DFT results

- SiPS (Pnna), (001) surface, against: water: band alignment (HSE06, as a correction to r2SCAN+rVV10) margin for making hydrogen at pH 7 by HSE06 0.46 eV, margin for making oxygen at pH 7 by HSE06 0.99 eV, limiting margin for splitting neutral water by HSE06 at the most stable face 0.46 eV
- wurtzite AlP (P63mc), (10-10) surface, against: water: band alignment (HSE06, as a correction to r2SCAN+rVV10) margin for making hydrogen at pH 7 by HSE06 0.52 eV, margin for making oxygen at pH 7 by HSE06 0.89 eV, limiting margin for splitting neutral water by HSE06 at the most stable face 0.52 eV